Simulation summary

* C₁₃H₁₃N₃O₂ in #4: r2SCAN+rVV10 shear modulus 4.7 GPa, Young's modulus 12.5 GPa, Poisson ratio 0.33, density 1.42 g/cm³, hydrostatic bulk modulus 11.9 GPa, universal anisotropy index 1.5
* Zr₂Cr₃Fe in #38: r2SCAN meta-GGA shear modulus 48.7 GPa, Young's modulus 123 GPa, Poisson ratio 0.26, density 6.76 g/cm³, hydrostatic bulk modulus 85.2 GPa, universal anisotropy index 0.31
* Ti₈In₂C₃N₃ in #164: r2SCAN meta-GGA shear modulus 138 GPa, Young's modulus 332 GPa, Poisson ratio 0.21, density 5.88 g/cm³, hydrostatic bulk modulus 188 GPa, universal anisotropy index 0.04
* Ba₃PbO₄ in #12: r2SCAN meta-GGA shear modulus 25.9 GPa, Young's modulus 67.6 GPa, Poisson ratio 0.31, density 6.81 g/cm³, hydrostatic bulk modulus 56.9 GPa, universal anisotropy index 0.13